DFT results

formula, symmetry, system, theory, remark, result
clean (10-10)-oriented β-Si3N4 surface, -, "etch step SOCl2(g) → Cl (on 1 Si) + SOCl (on 1 N), with the surface's N-Si parted (SOCl2 breaking its S-Cl bond), 1.32 nm² supercell", rev-vdW-DF2//r²SCAN+rVV10, not checked against measurements, ΔE (separated reactants → product) -3.81 eV
Si44O66 model of amorphous SiOₓ with x = 1.5, -, "reaction Si-Si + H2O → Si-OH + H-Si of one molecule with one Si-Si bond, at one 2.31 Å bond picked as typical, with the attacked Si bonded to 1 O and 3 Si, and the leaving Si to 3 O and 1 Si at angles of 105°, 111° and 116° to the bond, with the molecule beside it, before it reacts", r²SCAN+rVV10, the glass is a bond-switching model, q_Bader(attacked Si) 1.07 e; atoms-in-molecules (AIM) net charge of the leaving silicon 2.31 e; Bader charge of the oxygen from the molecule -1.26 e; Bader charge of the transferred hydrogen 0.63 e
C2H5 adsorbed on Co/Si-terminated CoSi(100), -, -, rev-vdW-DF2, -, net charge of the adsorbed species by Bader analysis -0.61 e; ΔΦ upon adsorption (1 adsorbate per 1.17 nm²) -0.30 eV; highest adsorbate normal-mode frequency (harmonic approximation) 2999 1/cm
amorphous In-Ga-Zn-O (In:Ga:Zn = 2:1:1), -, "O atom (bonded to 2 In and 2 Zn; 3.98 Å from the defect) at interstitial H (charge -1; as a hydroxyl; nearest metals In at 2.5 Å, In at 2.7 Å, Zn at 2.8 Å, Zn at 2.8 Å and In at 2.9 Å)", LAK on r²SCAN geometries, "such values missed their lab check; a learned potential made the glass; the structure isn't a minimum in HSE06; metals trap two of the electrons, and in HSE06 such forms are almost never as stable as charge +1; includes a lasting rearrangement of the glass", ¹⁷O quadrupole coupling constant (C_Q) 1.42 MHz
perovskite-type BaTiO3 in which germanium replaces 1 of the titanium atoms in 8 formula units, -, "R3m, stress-free, axes apc ≤ bpc ≤ cpc", PBEsol, not checked against measurements, a-axis lattice constant 3.974 Å; unit-cell edge length b 3.974 Å; cell parameter along the c axis 3.974 Å; cell volume per formula unit 62.77 Å3; mean metal–anion–metal bridging angle between octahedra 174.4 °; largest departure of a unit-cell angle from 90° 0.1 °
interstitial H at the Σ7 (321)[-111] symmetric tilt grain boundary in CsCl-type RuAl, -, solute coverage 3.0 atoms/nm², LAK + Landauer transport, the same calculation in r2SCAN missed its lab check on pure metals' clean boundaries; may not be converged, impurity-induced excess boundary resistance (resistance × area) 0.37 fΩ m²; RA 1.55 fΩ m²; mean probability of electron backscattering at the interface 67.8 %; area-normalized Landauer conductance 0.4387 ×10¹⁵ S/m²
GaN, -, "Fe–vacancy complex (Fe_Ga–V_N), charge +2, spin 2, about Cs symmetry, nucleus: Ga with 4 N at 1.92 to 1.95 Å, 3.24 Å from the atom with the most spin", HSE06, the isotropic part lacks core polarization, A_iso(⁶⁹Ga) 14.9 MHz; dipolar hyperfine coupling T(⁶⁹Ga) (A∥ = A_iso + 2T) 1.24 MHz
tetragonal rutile SnO2, -, "In–H complex (In_Sn–H_i), charge 0, C1 symmetry, local vibrational mode: the 3rd highest of 3, a bend or wag of H across its bond to O", r2SCAN, may lie within the host's longitudinal optical band, "fraction of the mode's kinetic energy localized on the defect's H atom 0.81; modal KE fraction (O neighbour, 0.98 Å from defect H) 0.10; inclination to the c axis of the motion of the hydrogen atom in the defect 9 °"
the gas-phase dissociative electron attachment e⁻ + Hf(NMe2) → Hf + NMe2⁻, -, -, PBE0-D3(BJ)//ωB97X-D3(BJ), not checked against measurements; an atom's spin-orbit lowering may be too small, 0 K thermochemical threshold energy 3.48 eV
unsupported 8-cation-layer ZrO2 (110) slab cleaved from the tetragonal P42/nmc phase, -, "3.6 x 3.6 x 5.2 Å reference cell for hkl, uncovered surfaces", one-shot HSE06 on r²SCAN+rVV10 orbitals and geometries, not checked against measurements; it may have no barrier to the lower form; only metastable, surface formation energy (mean of both faces) 1.7 J/m2; energy difference E − Em (m: bulk monoclinic P21/c phase) 445.7 meV per cation
N2* dissociation into 2 N* on the Si-terminated PtSi(011) surface (lattice parameters b < a < c), -, -, harmonic transition-state theory on RPBE//rev-vdW-DF2, a structure isn't fully relaxed; the surface itself rearranges; a much lower path may exist, log10 of the rate constant of the forward reaction in s⁻¹ at 200 °C -28.6; log10 of the rate constant of the forward reaction in s⁻¹ at 300 °C -22.0; log10 of the rate constant of the forward reaction in s⁻¹ at 400 °C -17.3; log10 of the reactive uptake coefficient per gas-surface collision at T = 300 °C -35.6
bare C54-TiSi2(001) slab, -, "reaction [C6H6N]* + Ru(tmm)(CO)3 → [C6H6N]Ru(tmm)(CO)2* + CO (Ru(tmm)(CO)3 = tricarbonyl(trimethylenemethane)ruthenium) at a full inhibitor layer of aniline (bound by aniline → C6H6N* + H*; 4.5 per nm²), 1.57 nm² supercell, gas pressure 10 Pa", transition-state theory on optB88-vdW//r²SCAN+rVV10, "not checked against measurements; from a constrained structure, not a true saddle; the slab has a lower form; with estimated vibrations", "log10 of the first-order rate constant for reaction of the adsorbed species, in s⁻¹, at 250 °C -50.0"
MoBr3 on the (111) surface of molybdenum, -, -, optB88-vdW//rev-vdW-DF2, "the same calculation in rev-vdW-DF2 missed its lab check; some starts fell apart, so it may be short-lived", "surface binding energy of the adsorbate, Eb (negative if bound) -7.34 eV; formation energy relative to Mo(s), HBr(g) and H2(g) -6.76 eV"
a free-standing (010) film of 6 cation layers cut from monoclinic (P21/c) Hf0.5Zr0.5O2, -, "Hf and Zr in alternate planes, with 3 H2O taken up on each face per 27 Å² cell", r²SCAN+rVV10, not checked against measurements; some molecules are loosely bound and turn easily; sensitive to the arrangement of H, mean Bader charge of H2O bound to no cations (at the face with the higher vacuum level) -0.01 e
Ru, P63/mmc, "interstitial H, most stable site, H next to 6 Ru, H taken from H2 gas", r²SCAN+rVV10 on rescaled r²SCAN geometries, -, solution energy without ZPE correction 0.27 eV; solution energy including r2SCAN zero-point energy 0.31 eV
InGaZnO4, P2/m, "Ga–vacancy complex (Ga_Zn–V_O), with an ordered cation distribution, O site with local environment 3 In + 1 Zn, mean neighbour distance 2.12 Å, net spin moment 1 μB when the charge is +2 and 0 μB when it is +1, in a metastable geometry when it is +1", HISS, one charge is never the lowest (negative U); the pair isn't bound at some charges, mass-weighted lattice relaxation ΔQ between the +2 and +1 charge states 7.75 amu^½ Å; maximum displacement of any atom between the q = +2 and q = +1 geometries 0.86 Å